DFT results

amorphous InGaZnO4 (a-InGaZnO4), O atom (bonded to 2 In and 2 Zn; 3.84 Å from the defect) at an O vacancy (charge +2; the missing O was bonded to 1 In, 1 Ga and 2 Zn; nearest metals Zn at 2.2 Å, Zn at 2.4 Å, In at 2.4 Å, Ga at 3.0 Å and In at 3.6 Å) by DFT-r2SCAN (remark: not checked against measurements; a learned potential made the glass; includes a lasting rearrangement of the glass; without the cell's charged background, about 0.2 eV higher per unit of positive charge; with the core hole its sign may differ) → O 1s BE shift (initial state only) vs. mean O BE of the defect-free film 0.23 eV, change in the atom's initial-state O 1s binding energy on introducing the defect 0.02 eV